DFT results

r2SCAN+D3(BJ) gives ZrS2 (space group P63mc) (+1% biaxial strain in the (0001) plane, other dimensions held) an electron effective mass of 0.75 m_0.
r²SCAN predicts that beta-Li3TaO4 (at 10 GPa) has an electron effective mass of 1.48 m_0.